crystal & symmetry & system & functional & computed bandgap energy [eV] \\
\hline
tetragonal TiCoGa$_5$ & P4/mmm, #123 & ε_[001] = -2%, uniaxial & rev-vdW-DF2 & 0.00 \\